Calculations on KBaCuH4 [P21/m] with r²SCAN yield a ΔEf of -0.40 eV per atom. Calculations on NaTl5I6 [C2/m] with r²SCAN+rVV10 shifted to the HSE06 gap yield a long-wavelength index of refraction of 2.31, an electronic contribution to the dielectric constant of 5.36, a real refractive index (589 nm) of 2.48, a zero-frequency electronic birefringence Δn(0) of 0.016, a birefringence value (Δn) at λ = 589 nm of 0.021 and an Abbe's number of 10. Calculations on K4Ti3S14 [C2/c] with r²SCAN yield a B/G of 1.99, a longitudinal wave velocity of 3.74 km/s, a shear sound velocity of 2.05 km/s, a Debye velocity of 2.29 km/s, a Debye temp. of 235 K and a minimum lattice contribution to the thermal conductivity of 0.52 W/m-K. Calculations on C11H14N4O2 [P1] with r²SCAN+rVV10 yield a 2p-projected electron count per C site in the occupied bands of 2.7, an occupied C 2p band center relative to the valence band maximum of -4.50 eV, a 1s-projected electron count per H site in the occupied bands of 0.6, an occupied H 1s band center relative to the valence band maximum of -5.30 eV, a 2p-projected electron count per O site in the occupied bands of 4.5 and an occupied O 2p band center relative to the valence band maximum of -3.69 eV.